DFT results

- In3GaAl2P2As4 (Pm): PET-MAD-S 1.6 (machine-learned potential) Voigt–Reuss–Hill shear modulus 33.53 GPa, E_VRH 85.71 GPa, max. Γ phonon freq. (computed cell) 410.2 cm⁻¹, formation energy referenced to the Pm phases of Ga₂AlPAs₂ and In₂AlPAs₂ 7.334 meV/atom
- CuAu-I-type Ga₂SbAs: GGA-PBE Voigt–Reuss–Hill shear modulus 33.14 GPa, E_VRH 81.81 GPa, formation energy referenced to the F4̄3m phases of GaSb and GaAs 30.56 meV/atom
- WMoSi4 (C2/m): PET-OMat-S (machine-learned potential) Voigt–Reuss–Hill shear modulus 160.3 GPa, E_VRH 382.9 GPa
- monoclinic SnCdLa₂O₆ (P2₁/c): GGA-PBEsol Voigt–Reuss–Hill shear modulus 51.17 GPa, E_VRH 136.9 GPa
- cubic Ge₄Te₃S (Pm3̄m): GGA-PBE Voigt–Reuss–Hill shear modulus 41.87 GPa, E_VRH 98.63 GPa, max. Γ phonon freq. (computed cell) 95.74 cm⁻¹, Poisson's ratio (Hill) 0.178, longitudinal wave velocity of the polycrystalline aggregate 4.324 km/s, polycrystalline transverse sound velocity 2.707 km/s
- face-centered cubic thorium: r²SCAN (remark: doubtful) Voigt–Reuss–Hill shear modulus 43.37 GPa, E_VRH 103.1 GPa, elastic stiffness constant C44 63.19 GPa, Poisson's ratio (Hill) 0.189, longitudinal wave velocity of the polycrystalline aggregate 3.061 km/s, polycrystalline transverse sound velocity 1.896 km/s [experiment: shear modulus = 28 GPa (298 K), Young's modulus = 78.6 GPa (fcc), C44 = 47.8 GPa (single crystal, 298 K, adiabatic), Poisson's ratio = 0.27 (fcc, 298 K), longitudinal speed of sound = 2.828 km/s (298 K, quasi-isotropic), transverse speed of sound = 1.574 km/s (cubic, 0 K)]
- tetragonal Pt₅NiFe₂ (I4/mmm): EAM (force field) Voigt–Reuss–Hill shear modulus 68.05 GPa, E_VRH 186.6 GPa, max. Γ phonon freq. (computed cell) 220.7 cm⁻¹, formation energy referenced to the Pm3̄m phases of FeNi₃ and FePt₃ -38.14 meV/atom, Poisson's ratio (Hill) 0.371, longitudinal wave velocity of the polycrystalline aggregate 4.319 km/s
- monoclinic AuCoSe₄ (P2₁/c): SevenNet-l3i5 (machine-learned potential) Voigt–Reuss–Hill shear modulus 17.43 GPa, E_VRH 48.69 GPa, Poisson's ratio (Hill) 0.397, longitudinal wave velocity of the polycrystalline aggregate 3.572 km/s, polycrystalline transverse sound velocity 1.478 km/s, Debye temperature from elastic constants 184.0 K
- orthorhombic Al₃CuPtTi (Amm2): MACE-MPA-0 (machine-learned potential) Voigt–Reuss–Hill shear modulus 54.41 GPa, E_VRH 143.9 GPa, Poisson's ratio (Hill) 0.323
- SnGeSi2O8 (C2): SevenNet-0 (machine-learned potential) Voigt–Reuss–Hill shear modulus 23.84 GPa, E_VRH 49.23 GPa, max. Γ phonon freq. (computed cell) 1050 cm⁻¹, formation energy referenced to the C2221 phases of GeSiO₄ and SnSiO₄ 2.089 meV/atom, Poisson's ratio (Hill) 0.032, longitudinal wave velocity of the polycrystalline aggregate 3.936 km/s
- tetragonal Pt₂GeSi (P4mm): MACE-MPA-0 (machine-learned potential) Voigt–Reuss–Hill shear modulus 58.76 GPa, E_VRH 158.8 GPa, elastic stiffness constant C11 231.9 GPa, elastic stiffness constant C12 147.5 GPa, elastic stiffness constant C13 125.4 GPa, elastic stiffness constant C33 368.2 GPa
- Sn2SiGeO8 (Immm): rigid-ion Morse (force field) Voigt–Reuss–Hill shear modulus 129.4 GPa, E_VRH 331.8 GPa, max. Γ phonon freq. (computed cell) 939.5 cm⁻¹, formation energy referenced to the Cmmm phases of SnGeO₄ and SnSiO₄ 7.380 meV/atom, Poisson's ratio (Hill) 0.282, longitudinal wave velocity of the polycrystalline aggregate 8.272 km/s
- rhombohedral BiSbSeTe₂ (R3m): PET-OMat-S+D3(BJ) (machine-learned potential) Voigt–Reuss–Hill shear modulus 22.00 GPa, E_VRH 56.52 GPa, elastic stiffness constant C11 81.97 GPa, elastic stiffness constant C12 25.84 GPa, elastic stiffness constant C13 33.02 GPa, elastic stiffness constant C33 52.24 GPa
- monoclinic In₄Te₃S (Pm): PBE+D3(BJ) Voigt–Reuss–Hill shear modulus 13.42 GPa, E_VRH 33.83 GPa, max. Γ phonon freq. (computed cell) 255.3 cm⁻¹, Poisson's ratio (Hill) 0.261
- Hf6C5 (C2/m): PET-OMAD-S (machine-learned potential) Voigt–Reuss–Hill shear modulus 142.0 GPa, E_VRH 343.8 GPa, Poisson's ratio (Hill) 0.210, longitudinal wave velocity of the polycrystalline aggregate 5.519 km/s, polycrystalline transverse sound velocity 3.343 km/s, Debye temperature from elastic constants 462.7 K
- monoclinic Zn₂Cd₄Te₃S₃ (C2): Stillinger-Weber (force field) Voigt–Reuss–Hill shear modulus 28.37 GPa, E_VRH 73.29 GPa, max. Γ phonon freq. (computed cell) 409.3 cm⁻¹, formation energy referenced to the C2 phases of Cd₂ZnTe₃ and Cd₂ZnS₃ 38.48 meV/atom, Poisson's ratio (Hill) 0.292, longitudinal wave velocity of the polycrystalline aggregate 4.246 km/s